Ni<sub>2</sub>Sc<sub>2</sub>Sn (100) [P4/mbm, no. 127], 3.6 Å slab / DFT-PBE / workfunction 3.28 eV
HfGeO4 [Cmmm] / MACE-MPA-0+D3(BJ) (machine-learned potential) / Voigt–Reuss–Hill shear modulus 105.4 GPa / VRH Young's modulus 269.4 GPa / ν<sub>H</sub> 0.278 / longitudinal acoustic velocity (polycrystalline average) 6.583 km/s / transverse acoustic velocity v<sub>T</sub> in polycrystalline form 3.649 km/s / elastic-constant Debye temperature T<sub>D</sub> 543.8 K